Computed values

1. MnFeAs (No. 216), (110)-oriented surface, 9.6 Å thick layer: PBEsol (remark: doubtful) work function 4.55 eV
2. Zr3Pd5 (No. 123), (110)-oriented surface, 4.9 Å thick layer: HSE06 work function 3.96 eV